Crystal, Symmetry, System, Functional, Result, lab value
orthorhombic strontium arsenide (Sr3As2), Immm, -, TASK, calculated smallest direct gap 1.661 eV, -
NaLiGeTeO6, R3, -, evGW0@r²SCAN, calculated smallest direct gap 6.802 eV, -
tetragonal lead-tin yellow type I (Pb2SnO4), I4/mmm, -, LDA, calculated smallest direct gap 2.125 eV, -
monoclinic Al2INaS3, Cm, on the lattice of AgAl2S3I, vdW-DF-C09, calculated smallest direct gap 2.199 eV, -
LiLuS2, R-3m, "-4.5% biaxial strain in the (0001) plane, other dimensions held", HSE06, "calculated smallest direct gap 3.862 eV; hole mass (harmonic mean over directions) 0.495 m_e; energy relative to the unstrained cell 43.08 meV/atom; mean in-plane stress, positive in tension -8.654 GPa", -
HfZr3Se12, Cm, -, HSE06+D3, calculated smallest direct gap 1.391 eV, -
monoclinic Ge5N8Si, Pm, +3.6% shear strain between [001] and [010], GW (G₀W₀@r²SCAN), calculated smallest direct gap 4.613 eV, -
BiIn5S2Te7, Cm, -, HISS, calculated smallest direct gap 0.927 eV, -
tetragonal carbon disulfide (CS2), P4_2/mnm, -, HSE06+D3, calculated smallest direct gap 4.058 eV, -
C10H8BrN3O2, P21/m, +2% biaxial strain in the (001) plane, TPSSh, calculated smallest direct gap 3.233 eV, -
orthorhombic iodine, Cmce, -, LDA, calculated smallest direct gap 0.957 eV, band gap 1.3 eV
orthorhombic O6Sb2Te, Ccce, -, r2SCAN, calculated smallest direct gap 1.621 eV, -
orthorhombic tin dioxide (SnO2), Pnma, on the lattice of PbO2, PBEsol, calculated smallest direct gap 0.627 eV, "unstrained SnO2 (rutile, P42/mnm): band gap 3.6 eV (single crystal)"
Kr, Fm-3m, -, r²SCAN+D3(BJ)-ATM+SOC, calculated smallest direct gap 7.816 eV, "Kr (solid, Fm-3m): band gap 11.6 eV (single crystal)"
pyrite-type platinum pernitride, -, "-1.5% biaxial strain in the (111) plane, other dimensions held", r²SCAN+rVV10, calculated smallest direct gap 2.061 eV, -
orthorhombic PbS2Sn, Amm2, -1% biaxial strain in the (001) plane, RS-DDH, calculated smallest direct gap 1.066 eV, -